DFT results

Task: estimate the DFT (r2SCAN) result for an O atom (bonded to 1 In, 1 Ga and 2 Zn; 2.67 Å from the defect) at interstitial H (charge +1; as a hydroxyl; nearest metals Zn at 2.4 Å, Ga at 2.5 Å, Zn at 2.7 Å, Zn at 2.7 Å and Zn at 2.7 Å) in amorphous oxide with a metal composition of In:Ga:Zn = 1:1:4 (remark: not checked against measurements; a learned potential made the glass; includes a lasting rearrangement of the glass; without the cell's charged background, about 0.2 eV higher per unit of positive charge; with the core hole its sign may differ).
Answer: initial-state oxygen 1s core-electron binding energy minus its mean value in the film without defects 0.00 eV and initial-state chemical shift of the O 1s XPS binding energy from the same atom's defect-free value 0.03 eV

Task: estimate the r2SCAN on r2SCAN+rVV10 geometries result for an N atom (bonded to 2 C, and to Si of the surface) of intact adsorbed pyridine on buckled-dimer Si0.5Ge0.5(100)p(2×2) surface without adsorbates (θ = 0.82 nm⁻²) (remark: one random arrangement of the alloy; less sure, as electrons probably drifted into a level that the hole pulls down).
Answer: Q_Bader of N (final state, incl. core-hole charge) -1.35 e and adsorbate's uptake of Bader electrons in response to core ionisation (overstates the charge transfer) 0.52

Q: What does optB88-vdW//rev-vdW-DF2 give for the (10-11) surface plane of Ti5Si3 (pentatitanium trisilicide) (P6_3/mcm) (outer planes as cut: TiSi/Ti/Si/Ti2 at depths of 0.0/0.3/0.4/1.0 Å) (remark: not checked against measurements)?
A: The surface energy γ (at mid-range chemical potentials) is 2.40 J/m2.

Q: What does harmonic transition-state theory on r2SCAN+rVV10//rev-vdW-DF2 give for the reaction of adsorbed cyclo[CCH(O)CHCHCHCH] with adsorbed O to adsorbed cyclo[CCCH(O)CHCHCH] and OH on Ru(10-11) (remark: the same calculation in rev-vdW-DF2 missed its lab check on barriers)?
A: The log10 k_fwd (s⁻¹ per site, unit coverages) at 200 °C is -3.3, the log10 k_fwd (s⁻¹ per site, unit coverages) at 300 °C is -0.5, the log10 k_fwd (s⁻¹ per site, unit coverages) at 400 °C is 1.5 and the common logarithm of the rate constant of the back reaction in s⁻¹ per site, at 300 °C and unit coverages is 3.6.

Task: estimate the r2SCAN with semicore states result for an O atom (bonded to 2 Ga and 2 Zn at 1.89 to 2.08 Å) in amorphous InGaZnO4 (cooled at 270 K/ps) (defect-free, quenched sample 8) (remark: such values missed their lab check; a learned potential made the glass).
Answer: ¹⁷O NMR quadrupolar coupling parameter C_Q -2.43 MHz

Q: What does PBE0-D3(BJ) on r2SCAN+rVV10 geometries give for the reaction Si-O + HBr → Si-Br + H-O of one molecule with one Si-O bond in phosphosilicate glass with one P to eight Si (modelled as Si32P4O74) (lowest found in a search over such bonds) (remark: barely checked against measurements; the glass is a bond-switching model; probably about 0.2 eV too low, to judge by coupled cluster on molecules)?
A: The E(TS) − E(free molecule) − E(empty glass) is 0.55 eV.

Task: estimate the RPBE//rev-vdW-DF2 result for the reaction AlH(acac)* → Al(acac)* + H* on Al/Ir-terminated IrAl(110) (acac: acetylacetonate) (remark: this method puts whole depositions too far uphill; a bond is so stretched that an adsorbate may be little more than its pieces).
Answer: reaction energy relative to isolated adsorbed species, without coadsorbate interactions -0.04 eV

Q: What does DFT (r2SCAN) give for an In atom (bonded to 5 O; to 6 O without the defect; 3.02 Å from the defect) at an O vacancy (charge 0; the missing O was bonded to 2 In, 1 Ga and 1 Zn; nearest metals Ga at 1.7 Å, Zn at 1.7 Å, In at 2.5 Å, In at 3.0 Å and Ga at 3.5 Å) in amorphous oxide with a metal composition of In:Ga:Zn = 5:1:3 (remark: not checked against measurements; a learned potential made the glass; with the core hole its sign may differ)?
A: The initial-state indium 1s core-electron binding energy minus its mean value in the film without defects is 0.25 eV and the initial-state chemical shift of the In 1s XPS binding energy from the same atom's defect-free value is -0.19 eV.

Q: What does RPBE give for a pseudomorphic Au film on Ta(110) (remark: the same calculation in r2SCAN+rVV10 missed its lab check on wetting)?
A: The wetting energy per atom for monolayer 1 (relative to unstrained bulk metal, negative if wetting is favorable) is -0.85 eV, the energy per atom to add ML 2, referenced to strain-free bulk metal is -0.17 eV, the energy per atom to add ML 3, referenced to strain-free bulk metal is 0.07 eV, the change in surface energy on adding the first monolayer, relative to the bulk metal is -1.73 J/m2, the cohesive energy per atom of the first monolayer on the substrate, including film–substrate bonding, vs. free atoms (positive = bound) is 3.31 eV and the energy cost per atom of placing the first monolayer in the second layer, with the substrate's top layer above it is 1.19 eV.

Task: estimate the r2SCAN+rVV10 result for an isolated Mn adatom at the B-type step (triangular microfacet) on Cu(111) (remark: this method missed its lab check on metal adatoms).
Answer: step-foot adsorption energy, E_ads = E(slab+atom) − E(slab) − E(atom) -3.407 eV

Task: estimate the hybrid DFT (HSE06) result for interstitial H near the interface of HfO2 on In-terminated InP(001) (0.1 Å into the amorphous HfO2 from interface 2, the lower cation-terminated (001) face of InP against HfO2, bonded to 1 O at charge +1, bonded to 1 O at charge -1) (remark: one site in one model; the H stays a proton, with its electrons on the stack's own atoms).
Answer: total spin magnetization in charge state -1 0.00 μ_B, d_min of the H atom (bond to O, q = -1) 0.969 angstrom and net atomic charge on the H atom from IAO population analysis, charge state -1 0.40 e

Q: What does r2SCAN ΔSCF on HSE06 geometries give for an O atom (bonded to 2 Si at 1.61 to 1.62 Å with an angle of 158°; 0.2 Å into the Si0.75Ge0.25 from the interface) in a stack of SiO2/Si0.75Ge0.25(001) with the substrate at its relaxed lattice constant (remark: atoms' shifts narrowly missed their lab check; one small model of the interface; the alloy is an ordered stand-in; includes this model's interface dipole)?
A: The ΔE_B(O 1s) referenced to the average line position inside the a-SiO2 layer is -1.37 eV.

Q: What does transition-state theory on rev-vdW-DF2//r2SCAN+rVV10 give for diethylzinc adsorbed on a full inhibitor layer of aniline (bound by aniline → C6H6N* + ½ H2; 2.6 per nm²), less one molecule per cell, on pristine Mo(110) (surface cell area 1.54 nm², p = 10 Pa) (remark: not checked against measurements; with estimated vibrations)?
A: The log10 of the fractional coverage of physisorbed or chemisorbed intact molecules in equilibrium with the gas at 250 °C, not counting reactions is 0.0.

Task: estimate the PBEsol + Boltzmann transport result for B2 V3 (P4/mbm) (remark: the same calculation in r2SCAN missed its lab check).
Answer: ρ_a(673 K), phonon-limited 32.2 μΩ cm, electron-phonon resistivity at 673 K along [001] 19.1 μΩ cm and ρ_ph,avg at 673 K (average over directions) 26.2 μΩ cm

Q: What does r2SCAN+rVV10 give for interstitial H at the coincidence interface of NiAl(110) with two sheets of graphene (interfacial area of 1.04 nm² per solute, 9:20 surface-cell matching, rotated 30°, strains of 0.8% and -1.2% applied to the graphene) (remark: the same calculation in r2SCAN missed its lab check; an idealized interface, with no sites tried inside the graphene)?
A: The Rice-Wang strengthening potency per solute atom for solute remaining on graphene after fracture (negative for an embrittler) is 1.98 eV and the change in the work of separation per area (solute on the graphene fracture surface) is 0.31 J/m².

Q: What does DD-RSH-CAM give for a Cu interstitial defect (Cu_i) in t-zirconia (remark: a further charge may be stable; a lower state may be missing; this method missed its lab check)?
A: The maximum stable charge state is 3 e and the lower limit of the stable charge states is -1 e.